| Formula | Space group | Method | Remark | Ferromagnetic stabilization energy relative to the lowest competing magnetic order [meV per magnetic atom] |
|---|---|---|---|---|
| KMoPb12S14 | P1 | r2SCAN+rVV10 | the magnetic order is undecided | 1 |
| Bi25MnPbS3Se18Th | P1 | r2SCAN+rVV10 | the magnetic order is undecided | 0.0 |
| Ga2NiPt4 | Ibam | r2SCAN | the magnetic order is undecided | 1 |
| Cr2MnGeC6Te2 | P3m1 | r2SCAN | the magnetic order is undecided | -88 |
| Ga2MnRu | I4/mmm | r2SCAN | - | -74 |
| Mn6In2C3 | P42/m | r2SCAN | - | 34 |
| lacunar spinel GaS8V4 | F-43m | r2SCAN | - | 13 |
| ReAl2 | I4/mmm | r2SCAN | - | 12 |
| GaMnO3 | P-1 | r2SCAN | - | -27 |
| RbFe(CO3)(SeO3) | R3 | r2SCAN+U+rVV10 | - | -22 |
| MnPt4 | Cmmm | r2SCAN | - | 11 |
| Ca4Fe14O25 | R32 | r2SCAN+U | - | -165 |
| inverse Heusler Co2GaNi | - | r2SCAN | - | -19.7 |
| Cu2ReO5 | P-1 | r2SCAN | the magnetic order is undecided | 1 |
| Ca2LiNi2 | R-3m | r2SCAN | the magnetic order is undecided | 1 |
| CuO6V2 | P-1 | r2SCAN+U+rVV10 | - | -6.8 |